First-principles data

| crystal | space group | theory | remark | alloy formation enthalpy from the C2/c parent compounds BaSr₂NiO₄ and BaSr₂NiS₄ [meV per atom] |
|---|---|---|---|---|
| BaSr₂NiS₂O₂ | P1, no. 1 | DFT-PBEsol | doubtful: the cell and its end members may not have kept one structure | 74.36 |
| BaSr₂NiS₃O | C2/c, no. 15 | DFT-PBEsol | doubtful: the cell and its end members may not have kept one structure | 115.3 |